Computed values

Sb2STe2 (space group Cm), P substituting for S (3-fold site), 1 in 6 by r2SCAN+D3(BJ) → substitution energy 1.21 eV
Ir2Ni (space group I4/mmm), (110) surface, 9.5 Å film by DFT (PBEsol) → work function 5.46 eV
orthorhombic CaHf2Ir2 (space group Fmmm, #69) by DFT (PBEsol) → volume 21.5 Å³/atom
monoclinic Tl2RuCl2Br4 (001) (space group C2/m, #12), 11.6 Å thick by DFT (PBEsol) → surface energy 0.09 J/m2